Crystal, Functional, Remark, Result
system of one F atom and an unsupported 1H-MoS2 monolayer with one vacant S site in its upper face, transition-state theory on RPBE-D3(0) on r²SCAN+rVV10 geometries, "not checked against measurements; bonds of the sheet break open; the atom probably desorbs more easily than it passes; rough, by a factor of ten or more; no tunnelling", "log10 of the penetration rate constant in s⁻¹ from the landing site when arriving from above, 25 °C -85.8; log10 of the penetration rate constant in s⁻¹ from the landing site when arriving from above, 400 °C -30.9"
one Ne atom on free-standing monolayer 1H-MoS2 with a vacancy of one Mo and three of its S neighbours (cut from the upper face), transition-state theory on rev-vdW-DF2 on r²SCAN+rVV10 geometries, "not checked against measurements; the defect has reconstructed, with an atom moved to another site; rough, by a factor of ten or more; no tunnelling", log10 of the number of permeation-barrier crossings per pore per second from feed gas at 1 bar and 25 °C -40.6; log10 of the number of permeation-barrier crossings per pore per second from feed gas at 1 bar and 400 °C -14.4
one He atom on free-standing h-BN monolayer with a V2 divacancy, transition-state theory on HSE06-D3(BJ) on r²SCAN+rVV10 geometries, "not checked against measurements; rough, by a factor of ten or more; no tunnelling", log10 of the number of permeation-barrier crossings per pore per second from feed gas at 1 bar and 25 °C -19.3; log10 of the number of permeation-barrier crossings per pore per second from feed gas at 1 bar and 400 °C -4.8